First-principles data

Formula & Space group & System & Theory & Result \\
\hline
Co2PdNi & Pmmm & (110) surface, 6.2 Å film & DFT (PBEsol) & mean distance to the closest neighbouring atom 2.414 Å; film thickness (nucleus to nucleus) 4.301 Å; shortest interatomic distance d_min 2.319 Å \\
Hf₂Se₅TeZr & - & 2D form & DFT (PBE) & mean distance to the closest neighbouring atom 2.702 Å; thickness between the outermost atoms 3.466 Å; cell parameter a 3.816 Å; cell length b 19.80 Å; average distance d_avg from Se to the 3 nearest atoms 2.690 Å \\